Calculated properties

According to HSE, (Zn, W)-codoped w-AlN with Zn on 6.25% and W on 2.08% of cation sites (cell and ions relaxed to zero stress, one Al44Zn3WN48 SQS cell, single ferroelectric domain) (remark: not checked against measurements) has a piezoelectric stress coefficient e33 of 1.53 C/m2, a piezoelectric stress coefficient e31 of -0.60 C/m2, a piezoelectric stress coefficient e15 of -0.30 C/m2 and a clamped-film piezoelectric coefficient e31,f of -1.08 C/m2.
At the r²SCAN level, Gd,Nb-codoped polar orthorhombic HfO2 (Pca2₁) with 12.5% Gd and 12.5% Nb on the cation sites (zero stress, single Hf24Gd4Nb4O64 SQS, single domain, axis 1 ∥ long axis, axis 3 ∥ P (fluorite reference)) (remark: not checked against measurements) shows a piezoelectric stress coefficient e33 of -1.80 C/m2, a piezoelectric stress coefficient e31 of -2.70 C/m2, a piezoelectric stress coefficient e32 of -1.91 C/m2, a piezoelectric stress coefficient e15 of -0.42 C/m2 and a piezoelectric stress coefficient e24 of 0.78 C/m2.
According to r²SCAN, (Ca, V)-codoped w-AlN with Ca on 16.7% and V on 8.33% of cation sites (cell and ions relaxed to zero stress, one Al36Ca8V4N48 SQS cell, single ferroelectric domain) (remark: not checked against measurements) has a piezoelectric stress coefficient e33 of 1.39 C/m2, a piezoelectric stress coefficient e31 of -0.46 C/m2, a piezoelectric stress coefficient e15 of -0.36 C/m2 and a clamped-film piezoelectric coefficient e31,f of -1.05 C/m2.
According to HSE, (Ca, Hf)-codoped w-GaN with Ca on 16.7% and Hf on 16.7% of cation sites (cell and ions relaxed to zero stress, one Ga32Ca8Hf8N48 SQS cell, single ferroelectric domain) (remark: not checked against measurements) has a piezoelectric stress coefficient e33 of 1.28 C/m2, a piezoelectric stress coefficient e31 of -0.59 C/m2, a piezoelectric stress coefficient e15 of -0.27 C/m2 and a clamped-film piezoelectric coefficient e31,f of -1.21 C/m2.